DFT results

Fe$_{2}$CuNi$_{5}$ in No. 47, +1% biaxial strain in (001), no Poisson relaxation
functional: DFT-PBE
density of states N(E) averaged over approximately E$_{F}$ ± 0.2 eV: 0.773 states/eV per atom
spin polarization near the Fermi level: -54.37 %
largest on-site spin moment: 2.941 μ_B
strain energy per atom: 2.653 meV per atom
mean in-plane normal stress in the tension-positive convention: 3.767 GPa

P$_{6}$TeSe$_{5}$ in No. 156
functional: PBE+D3(BJ)
cell volume per atom: 20 Å3/atom

Ca$_{2}$Hg$_{3}$Si in No. 166
functional: PBE+D3(BJ)
calculated bandgap energy: 0.0 eV

AgCu$_{3}$Ni$_{2}$Sn$_{2}$ in No. 38
functional: DFT-PBEsol
density of states N(E) averaged over approximately E$_{F}$ ± 0.2 eV: 0.466 states/eV per atom